Calculated properties

Crystal & System & Theory & Force pulling the O back (at 4.88 fs) [eV/Å] & Force pulling the O back (at 10.13 fs) [eV/Å] & Force pulling the O back (at 15.29 fs) [eV/Å] & Force pulling the O back (at 22.89 fs) [eV/Å] & Force pulling the O back (at 32.34 fs) [eV/Å] & Force pulling the O back (at 44.76 fs) [eV/Å] \\
\hline
clean α-MoO$_{3}$(010) surface & recoil ejection of O from the surface, one trajectory with 10.34 eV imparted along the outward normal to O lying 1.95 Å below the uppermost atom and held to the surface by 2 O-Mo bonds, 1.29 nm² surface cell at 0 K & r2SCAN molecular dynamics & 2.80 & 5.27 & 6.05 & 2.87 & 2.29 & 1.38 \\